First-principles data

Within r2SCAN meta-GGA, IrB [P4/nmm] is found to have an average DOS within approximately ±0.2 eV of the Fermi level of 0.297 states/eV per atom, an average Fermi velocity of 5.659 10⁵ m/s, a direction-averaged Drude plasma frequency of 5.212 eV, a basal-plane Drude plasma energy ħω_p of 5.908 eV, a c-axis unscreened plasma energy of 3.419 eV and a direction-averaged ρλ of 11.65 10⁻¹⁶ Ω m².
Within r2SCAN-L, SrPt$_{4}$In intermetallic [#216] is found to have an average DOS within approximately ±0.2 eV of the Fermi level of 0.347 states/eV per atom.